Simulation summary

amorphous InGaZnO4 with a low mass density of 5.53 g cm⁻³, O atom (bonded to 1 In, 1 Ga and 1 Zn at 1.82 to 2.16 Å), defect-free quenched configuration #7 by r2SCAN with semicore states (remark: such values missed their lab check; a learned potential made the glass) -> ¹⁷O NMR quadrupolar coupling parameter C_Q 5.38 MHz